{"formula": "sapphire (Al2O3)", "case": "H dopant on an O site (H_O), charge state -2, 1 unpaired electron, off-center H, resembling a vacancy-interstitial pair", "xc": "DFT (PBEsol)", "interatomic distance between H and the closest of the aluminum atoms neighboring it or its unrelaxed position [Å]": 1.64, "radial force constant for the shortest H–Al contact (counting Al atoms neighbouring H or its unrelaxed site) [eV/Å²]": 7.7, "distance r(H–Al) to the 2nd nearest of the Al atoms adjacent to H or to its site before relaxation [Å]": 1.74, "k_stretch(H–Al) for the 2nd nearest Al neighbouring H or its starting site [eV/Å²]": 3.6, "interatomic distance between H and the closest of the oxygen atoms neighboring it or its unrelaxed position [Å]": 2.09, "radial force constant for the shortest H–O contact (counting O atoms neighbouring H or its unrelaxed site) [eV/Å²]": 3.8}